First-principles data

pristine Mo(110), tricarbonyl(trimethylenemethane)ruthenium adsorbed on a full inhibitor layer of aniline (bound by aniline → C6H6N* + ½ H2; 2.6 per nm²), less one molecule per cell,, surface cell area 1.54 nm² | transition-state theory on rev-vdW-DF2//r2SCAN+rVV10 (remark: not checked against measurements; the adsorbed molecule has taken so much charge that it has all but reacted; with estimated vibrations) | k_B T² d ln k_des/dT for molecular desorption at 250 °C: 4.92 eV | log10 of the rate constant for non-dissociative desorption in s⁻¹ at 150 °C: -38.8 | log10 of the rate constant for non-dissociative desorption in s⁻¹ at 250 °C: -27.6 | log10 of the rate constant for non-dissociative desorption in s⁻¹ at 350 °C: -20.0
bare, unpassivated (001) surface of the C54 polymorph of TiSi₂, F atom (bonded to H, and to Ti of the surface) of intact adsorbed HF, 0.64 nm⁻² coverage | r2SCAN+rVV10 (remark: the thin slab distorts; the surface is metastable, as it has a lower form) | length of the F–H bond: 0.98 Å | distance from adsorbate F to the bonded surface Ti atom: 2.20 Å | vertical offset Δz from the highest non-H atom of the pre-adsorption surface: 2.2 Å
gas-phase electron-impact dissociative ionization SiF₃(NCO) + e⁻ → NCO⁺ + SiF₃ + 2e⁻ | CCSD(T)//ωB97X-D3(BJ) (remark: not checked against measurements) | thermochemical threshold at 0 K: 17.21 eV
pristine W(110), reaction [C5H14NSi]* + Mo(NtBu)2(NMe2)2 → NMe2* + [C5H14NSi]Mo(NtBu)2(NMe2)* (Mo(NtBu)2(NMe2)2 = bis(tert-butylimido)bis(dimethylamido)molybdenum) at a full inhibitor layer of (dimethylamino)trimethylsilane (bound by SiMe3(NMe2) → SiC5H14N* + ½ H2; 2.0 per nm²), at a gas pressure of 10 Pa, in a 1.48 nm² simulation cell | transition-state theory on rev-vdW-DF2//r2SCAN+rVV10 (remark: not checked against measurements; with estimated vibrations) | log10 of the rate constant of the reverse reaction in s⁻¹ at 250 °C: -1.4
Pca21-phase Hf₀.₅Zr₀.₅O₂ with Mo on 12.5% and vacancies on 6.25% of the cation sites, the vacancies compensating the dopant charge, cell and ions relaxed to zero stress, single Zr₁₄Hf₁₂Mo₄O₆₄ SQS cell, single-domain state, 1 along the long axis, 3 along P measured from the fluorite phase | DFT-r2SCAN (remark: not checked against measurements; the polar phase is strongly distorted) | second-order elastic constant C11: 166 GPa | second-order elastic constant C22: 276 GPa | second-order elastic constant C33: 269 GPa | second-order elastic constant C23: 101 GPa | second-order elastic constant C13: 36 GPa | second-order elastic constant C12: 85 GPa
gas-phase reaction Al(CH3O)I2 → AlI2 + CH3O | r2SCAN-D4//PBE0-D3(BJ) (remark: not checked against measurements) | ΔH_r(T = 298 K): 423.1 kJ mol⁻¹
bare Cu(111), ordered monolayer of the carboxylic acid C9H18O2 (R-COOH → RCOO* + ½ H2, R = octyl), 3.64 molecules per nm², 1 per cell | optB88-vdW on rev-vdW-DF2 geometries (remark: this kind of calculation missed its lab check; such changes were mostly too negative; noisy by about 0.05 eV) | work function difference (coated minus uncoated): -0.90 eV
elementary step CH₂CHC(O)CHC* + O* → CHCHC(O)CHC* + OH* on Ru(0001) | r2SCAN+rVV10//rev-vdW-DF2 (remark: not checked against measurements) | ΔE of reaction with adsorbates at infinite separation: 0.53 eV
a-SiO₂ (4.1 Si-CH₃/nm²), etch step (*O)2Si(CH3)2 + HF(g) → (*O)SiF(CH3)2 + *OH (HF breaking the Si-O back bond), Si site, starting coordination 2 O (1.64, 1.65 Å) + 2 C (1.84, 1.85 Å), rupture of the 1.65 Å bond, lateral cell area 1.45 nm² | r2SCAN+rVV10 (remark: one patch of a glass that a learned potential made; one site of one small amorphous model; charges from the smooth valence density) | QTAIM charge of the reacting O atom in the transition state: -1.57 e | QTAIM charge of the reacting Si atom in the transition state: 3.01 e | QTAIM charge of the reacting F atom in the transition state: -0.81 e | QTAIM charge of the reacting H atom in the transition state: 0.70 e
RuYB₂ [Pnma], relaxed using the r2SCAN functional, b the shortest axis and c the longest | DFT-r2SCAN | v_F (Fermi-surface average): 2.02 ×10⁵ m/s
bare InP(110) surface, reaction Ga (adatom) + In (top layer) → Ga (top layer) + In (adatom) (an adatom's exchange into the top layer), 1.47 nm² supercell | r2SCAN+rVV10 | zero-point correction to the activation barrier: 0.00 eV | zero-point energy correction to the reaction energy: 0.01 eV
(102) RhSi surface [Pnma], outer planes as cut: Rh/Si/RhSi/Si at depths of 0.0/0.6/0.9/1.3 Å, axes: 5.6 × 3.1 × 6.4 Å | rev-vdW-DF2 (remark: not checked against measurements) | surface formation energy: 2.3 J/m²
unmodified HfO₂(001) in the monoclinic phase, ordered monolayer of the amine C10H6F17N (R-NH2 → RNH2*, R = 1H,1H,2H,2H-perfluorodecyl), 2-molecule cell, 2.53 molecules/nm² | rev-vdW-DF2 (remark: not checked against measurements; includes a rearrangement of the surface) | monolayer formation energy per molecule from the uncoated substrate and the vapor (negative values favorable): -2.40 eV | reaction energy per unit area relative to the uncoated surface and gas-phase molecules (negative = favorable): -6.1 eV/nm²
single V atom on freestanding 1H-phase TaS₂ monolayer with two S vacancies on opposite faces at nearest sites | r2SCAN+rVV10 on rev-vdW-DF2 geometries (remark: this method missed its lab check; noisy, as this method makes the sheet falsely magnetic) | E_ads at the most favorable site, referenced to the isolated atom, positive for binding: 4.74 eV | transition-state energy relative to the isolated atom, for passage through the sheet: -2.26 eV | energy relative to an adatom on the pristine sheet at its deepest site: -0.21 eV | ΔE_TS for passing through the sheet (ref. adatom on pristine sheet): 2.28 eV
adsorbed Al atom on Al-terminated RuAl(210) (CsCl structure), unreconstructed surface, lowest-energy termination | DFT-PBEsol (remark: not checked against measurements; uses lower magnetic states in which it wasn't relaxed) | ΔE_f^eff vs. stoichiometric bulk at 300 °C: 0.29 eV
CoAs2 [Pnnm], r2SCAN structure, axes c < a < b | DFT-PBEsol | ballistic conductance per unit area across the (001) plane: 0.522 ×10¹⁵ S/m² | ballistic conductance per unit area across the (100) plane: 0.225 ×10¹⁵ S/m² | ballistic conductance per unit area across the (010) plane: 0.245 ×10¹⁵ S/m² | ballistic conductance per unit area across the (110) plane: 0.230 ×10¹⁵ S/m² | ballistic conductance per unit area across the (101) plane: 0.456 ×10¹⁵ S/m² | ballistic conductance per unit area across the (011) plane: 0.461 ×10¹⁵ S/m²
elementary step BH₃* → BH₂* + H* on F-covered Ir(111) with 7.8 preadsorbed F atoms per nm², supercell area of 1.03 nm² | harmonic transition-state theory on RPBE//rev-vdW-DF2 (remark: no saddle was found on the path) | log10 k_fwd (s⁻¹) at 200 °C: 11.3 | log10 k_fwd (s⁻¹) at 300 °C: 11.7 | log10 k_fwd (s⁻¹) at 400 °C: 12.1 | log10 of the site-normalized backward rate constant in s⁻¹ at unit coverages, 300 °C: 13.0
unsupported (0001) nanosheet of 2 cation layers taken from the wurtzite polymorph of ZnO (P6_3mc), 2 by 2 cell, the positive face taking up 2 F⁻ and the negative face the same number of H⁺ for every 36 Å² | one-shot HSE06 on r2SCAN+rVV10 orbitals and geometries (remark: this method missed its lab check; sensitive to the arrangement of H; the k-mesh can miss a band edge) | ionisation energy from the bulk band edge (polarisation's positive face): 7.88 eV | E_vac − E_VBM(bulk) at the negative polar surface: 6.24 eV
an isolated pair of neutral C and Rh atoms, lowest electronic state found, spin-unrestricted | scalar-relativistic r2SCAN | net unpaired electron count at an internuclear distance of 0.45 Å: 1 | net unpaired electron count at an internuclear distance of 0.5 Å: 1 | net unpaired electron count at an internuclear distance of 0.6 Å: 1 | net unpaired electron count at an internuclear distance of 0.7 Å: 1 | net unpaired electron count at an internuclear distance of 0.8 Å: 1 | net unpaired electron count at an internuclear distance of 0.9 Å: 1
gas-phase DEA reaction YH₂(NH₂) + e⁻ → YH(NH₂) + H⁻ | ωB97M-V//ωB97X-D3(BJ) (remark: not checked against measurements) | thermochemical threshold at 0 K: 2.39 eV
Ga₂Ni₄La₃ [C2/m], r²SCAN geometry, b < c < a setting | DFT-r2SCAN | ρλ (constant λ, from direction-averaged σ): 18.2 ×10⁻¹⁶ Ω m²
GaAs [F-43m], vacancy on the As sublattice at the (111) intrinsic SF, charge state +1, relative to its bulk site on the lower-energy side of the polar fault | HSE06 on r2SCAN geometries (VASP) (remark: not checked against measurements; uncertain by about 0.005 eV from the potential step across the fault) | relative defect energy ΔE at a hexagonal (h) site 0.4 Å from the fault mid-plane towards the anion-polar face: -0.083 eV | site energy at 2.9 Å from the fault center toward the cation face (hexagonal stacking): 0.045 eV
InGaZnO₄ in a low-density amorphous state at 4.75 g/cm³, O atom (bonded to 1 Ga and 2 Zn; 2.93 Å from the defect) at an O vacancy (charge +2; the missing O was bonded to 2 In and 1 Ga; nearest metals In at 2.1 Å, In at 2.3 Å, Ga at 2.7 Å, Ga at 3.3 Å and Ga at 3.9 Å) | DFT-r2SCAN (remark: such values missed their lab check; a learned potential made the glass) | NQCC C_Q for ¹⁷O: 4.32 MHz | asymmetry parameter of the nuclear quadrupole interaction: 0.62
polar orthorhombic HfO₂ whose cation sites are 6.25% Al and 3.12% Si, with 1.56% of the O sites vacant to compensate, stress-free, single Hf₂₉Al₂SiO₆₃ special quasirandom structure, collective polarization reversal through the Pbcm intermediate with oxygen crossing the cation planes | DFT-PBEsol (remark: not checked against measurements) | ferroelectric switching barrier: 185.5 meV per formula unit | ΔE between final and initial polarization states, E_final − E_initial, with dopants kept on their original sites: 20.5 meV per formula unit | P_s along c (ΔP/2): 79.7 μC/cm2